Simulation summary

DD-PBE0 on HSE06 geometries run on sapphire (Al₂O₃), O vacancy defect complexed with a Hf substitutional on Al, charge 0, spin 1/2, about C1 symmetry, nucleus: Hf with 5 O at 2.02 to 2.34 Å, part of the defect and with the most spin finished: Voronoi atomic spin population ρ = 0.533 electrons
DD-PBE0 on HSE06 geometries run on cubic Y₂O₃, interstitial H atom complexed with an Y vacancy defect, charge -1, spin 1/2, on the Y site with 6 O at a mean 2.28 Å, about C1 symmetry, nucleus: Y with 6 O at 2.19 to 2.31 Å, 2.29 Å from the atom with the most spin (remark: this charge is never the stable one) finished: Voronoi atomic spin population ρ = -0.010 electrons
HSE06 run on monoclinic ZrO2 in P21/c, Ga on Zr's site next to Ti on Zr's site, charge 0, spin 1/2, about C1 symmetry, nucleus: Ti with 7 O at 1.85 to 2.48 Å, part of the defect, 1.96 Å from the atom with the most spin (remark: a lower, rearranged state exists) finished: Voronoi atomic spin population ρ = -0.035 electrons, s-orbital spin population in the atom's PAW sphere = -0.002 electrons, net p-electron spin within the atom's projector augmented-wave sphere = -0.003 electrons, d-orbital spin population in the atom's PAW sphere = -0.036 electrons
HSE06 run on zinc-blende Si₀.₅Ge₀.₅, Ni substitutional on Si, an ordered alloy, charge +1, spin 1/2, about C3v symmetry, nucleus: Ge with 1 Ni at 2.34 Å and 3 Si at 2.39 to 2.43 Å, 2.34 Å from the atom with the most spin, mean of 3 alike (remark: sensitive to the k-mesh) finished: Voronoi atomic spin population ρ = 0.021 electrons, s-orbital spin population in the atom's PAW sphere = 0.003 electrons, net p-electron spin within the atom's projector augmented-wave sphere = -0.001 electrons, d-orbital spin population in the atom's PAW sphere = 0.002 electrons